Simulation summary

[r²SCAN] InK2Li3O4 in P21/c: enthalpy of formation = -1.79 eV atom⁻¹
[r2SCAN+rVV10] Ag2PtBr6 in C2/m: enthalpy of formation = -0.38 eV atom⁻¹ [observed: Ag2PtBr6 (phase not stated): formation enthalpy = -398 kJ/mol (single crystal, 298 K)]
[r2SCAN+rVV10] AsISe in P3m1: enthalpy of formation = -0.15 eV atom⁻¹
[r²SCAN] potassium bromide in P63/mmc, spin-paired calculation: enthalpy of formation = -1.92 eV atom⁻¹ [observed: KBr (Fm-3m): formation enthalpy = -392.17 kJ/mol (298 K)]